Calculated properties

Crystal; Space group; Theory; Remark; Result
PbCaO2; P-6m2; MACE-MPA-0 (machine-learned potential); -; ΔE_f -1.97 eV/atom
BaCdSn2O6; R3; PBE; doubtful; reciprocal of the direction-averaged inverse hole effective mass 2.385 mₑ